First-principles data

## 4H-BaRhO3 in P63/mmc
DFT-r2SCAN results
oxygen p-band centre (occupied states only): -3.62 eV

## AlRe2O6 in P21/c
DFT-r2SCAN results
oxygen p-band centre (occupied states only): -5.85 eV

## CaO₅SiTa in #15
DFT-r2SCAN results
oxygen p-band centre (occupied states only): -6.75 eV

## Ta2O3 in R-3
DFT-r2SCAN results
oxygen p-band centre (occupied states only): -6.88 eV